Computed values

compound; symmetry; case; method; remark; result
Ba2Cd3Bi4; Cmce; at the r2SCAN equilibrium geometry, lattice constants ordered a < c < b; r2SCAN + Boltzmann transport with a constant mean free path; "not checked against measurements; without dispersion, so weakly bound layers or chains may lie too far apart"; "transverse orbital magnetoresistance ratio averaged over three axes for field times mean free path of 100 T nm 3.8 %; transverse orbital magnetoresistance ratio averaged over three axes for field times mean free path of 1000 T nm 94 %; orbital magnetoresistance with field parallel to current (average of three axes, B times mean free path = 100 T nm) 2.2 %; orbital magnetoresistance with field parallel to current (average of three axes, B times mean free path = 1000 T nm) 35 %"
gaseous AsI3; -; name: arsenic triiodide; binary-encounter-Bethe (BEB) theory on Hartree-Fock orbitals with an ωB97M-V threshold; not checked against measurements; "electron-impact ionisation rate coefficient for Maxwellian electrons at kT = 2 eV 1e-15 m³/s; electron-impact ionisation rate coefficient for Maxwellian electrons at kT = 3 eV 7.4e-15 m³/s; electron-impact ionisation rate coefficient for Maxwellian electrons at kT = 5 eV 4.1e-14 m³/s; electron-impact ionisation rate coefficient for Maxwellian electrons at kT = 10 eV 1.7e-13 m³/s"
amorphous InGaZnO4; -; "Ga atom (neighbours O at 1.89, 1.90, 1.93 and 1.94 Å; H at 1.76 Å; nearest metal Zn at 2.81 Å; 1.76 Å from the defect) at interstitial H (charge -1; as H on metal; nearest metals Ga at 1.8 Å, In at 2.0 Å, Ga at 2.9 Å, In at 2.9 Å and In at 3.0 Å)"; r2SCAN meta-GGA; "such values missed their lab check; a learned potential made the glass; usually not the lowest form at this charge"; "C_Q (e²qQ/h) of ⁷¹Ga 17.7 MHz; asymmetry ηQ of the quadrupole coupling tensor 0.52"
4H-SiC; P63mc; Si-site Au, at the h site of Si, total magnetic moment 2 μ_B for q = +1 and 3 μ_B for q = 0; HSE06 hybrid DFT; -; "configuration coordinate displacement ΔQ for the +1/0 transition 0.63 amu^½ Å; maximum ionic displacement between the +1 and 0 charge states 0.05 Å"